Calculated properties

| Compound | Symmetry | Case | Functional | Remark | Result |
|---|---|---|---|---|---|
| wurtzite BeO | P6₃mc | substitutional In on the Be site, μ_i = μ_i(pure element) for every species | rev-vdW-DF2 with HSE06 band edges | not converged with the cell's size; not checked against measurements | midgap formation energy 7.53 eV; defect charge state q (E_F at midgap) 1 e |
| Si4O5N2 on Si(001) | - | Si atom (bonded to 1 H at 1.60 Å and 3 Si at 2.36 to 2.43 Å; bonded to the added H; 2.1 Å into the Si from the interface) at interstitial H (charge +1; 1.0 Å into the Si from the interface) in a stack | HSE06 ΔSCF | atoms' shifts narrowly missed their lab check; one small model of the interface; the frozen core made Si's shifts 12% too large in test molecules | Si 2p CLS vs. the same atom with the defect absent 1.14 eV |
| unsupported (111) nanosheet comprising 2 cationic layers of orthorhombic Pca21-Hf₀.₅Zr₀.₅O₂ | - | polarized along c, alternating planes of hafnium and zirconium, F⁻ attached to the positive face and fluorine substituted for oxygen on the negative face, 1 of each per 45 Å² | HSE06 on r2SCAN+rVV10 geometries | not checked against measurements | E_surf (mean of both faces, relative to the crystal and free HF and H2O at 0 K) 0.73 J m⁻²; excess energy over the bulk monoclinic (P21/c) polymorph and free HF and H₂O molecules at 0 K 580.6 meV per cation; total energy of the corresponding bulk phase relative to the bulk m-phase (P21/c) 66.5 meV per cation; energy of reaction of HF with the clean slab to give surface charges and H₂O, per charge pair (negative if downhill) -2.605 eV; difference in vacuum energy level, positively poled face minus negatively poled face 0.58 eV; ionisation energy change ΔIE from the bare film (bulk band-edge reference, two-face average) 0.31 eV |
| γ-TiH | P4₂/mmc | - | rev-vdW-DF2 | not checked against measurements | harmonic formation free energy at 200 °C relative to solid Ti and gaseous H₂ at 1 bar -0.189 eV/atom; harmonic formation free energy at 300 °C relative to solid Ti and gaseous H₂ at 1 bar -0.152 eV/atom; harmonic formation free energy at 400 °C relative to solid Ti and gaseous H₂ at 1 bar -0.115 eV/atom |
| gaseous Ir(chd) | - | name: (1,3-cyclohexadiene)iridium | ωB97X-D3(BJ) | - | zero-point energy E_ZP 3.411 eV |
| reaction AsF₂Cl(g) + e⁻ → AsF₂⁺(g) + Cl⁻(g) + e⁻ | - | - | ωB97M-V//ωB97X-D3(BJ) | not checked against measurements | minimum energy thermochemically required for the reaction at 0 K 8.91 eV |
| β-Si3N4(0001) with 6.0 OH and 6.0 NH per nm² | - | tetrakis(dimethylamido)molybdenum adsorbed, 1.50 nm² cell | transition-state theory on r2SCAN+rVV10 | not checked against measurements; the slab has a lower form | Arrhenius activation energy of molecular desorption at 250 °C 0.83 eV; log10 of the desorption prefactor of the molecularly adsorbed species in s⁻¹ at 250 °C 17.8; log10 of the molecular desorption rate constant in s⁻¹ at 150 °C 8.0; log10 of the molecular desorption rate constant in s⁻¹ at 250 °C 9.9; log10 of the molecular desorption rate constant in s⁻¹ at 350 °C 11.1; log10 of the molecular desorption rate constant in s⁻¹ at 450 °C 12.0 |
| tetragonal (P42/nmc) ZrO2 with Al on 12.5% of the cation sites and compensating vacancies on 3.12% of the O sites, with the dopants filling adjacent cation planes in turn, normal to the polar phase's b axis | - | stress-free, Zr28Al4O62 cell | r2SCAN+rVV10 | not checked against measurements | ⟨ε_∞⟩ 4.86 |